Computed values

Calculations on an O atom (bonded to 1 In and 3 Zn at 1.94 to 2.22 Å) in amorphous InGaZnO4 (cooled at 270 K/ps) (defect-free, quenched sample 5) with HSE06 on r²SCAN geometries (remark: such values missed their lab check; a learned potential made the glass; the sign means little, as η is near 1) yield a NQCC C_Q for ¹⁷O of -1.66 MHz.